First-principles data

We ran r2SCAN+rVV10//rev-vdW-DF2 on SiCl4_ad → SiCl3_ad + Cl_ad on PtSi (011) (Si-terminated, axes b < a < c) (remark: not checked against measurements) and found that its reaction energy (each species adsorbed separately) is -1.73 eV.
We ran r2SCAN on hydrogen interstitial migration in InGaZnO4 (#10) (with its cations ordered, path: the lowest for long-range travel along one line, charge +1) (remark: a rival form or path lies close; not checked against measurements) and found that its lowest principal value of the saddle's elastic dipole less the ground state's orientation average (positive if it expands the crystal) is -5.8 eV, its middle principal value of the saddle's elastic dipole less the ground state's orientation average (positive if it expands the crystal) is -1.5 eV and its highest principal value of the saddle's elastic dipole less the ground state's orientation average (positive if it expands the crystal) is 4.6 eV.
When a surface Si atom (bonded to 4 O, and to S of the adsorbate; 1.5 Å below the adsorbate-free surface's top heavy atom) beside intact adsorbed BuSH on surface of dried amorphous SiO2, with exposed Si atoms under strain and 1.4 free OH per square nanometre (adsorption density 0.69 nm⁻²) is calculated with PBEsol ΔSCF on r2SCAN+rVV10 geometries (remark: its lab check passed, but had no case like this; one small patch, and a learned potential made the glass; the surface is metastable, as it has a lower form), the core-level Si 2p3/2 binding energy (from the vacuum level of the adsorbate-free surface, calibrated to one measured line) is 108.98 eV and the core-level Si 2p3/2 binding-energy shift (relative to the substrate's own line) is 0.41 eV.
When SiH(NMe2)3 adsorbed on bare anatase TiO2(101) (coverage 0.86 × 10¹⁴ cm⁻², molecular state) is calculated with r2SCAN+rVV10 (remark: at best metastable, as a reacted form is lower in r2SCAN+rVV10), the deformation energy of the surface is 0.55 eV, the deformation energy of the adsorbate is 0.94 eV, the interaction energy of the deformed adsorbate and surface is -2.97 eV and the nonlocal dispersion term of the adsorption energy is -0.78 eV.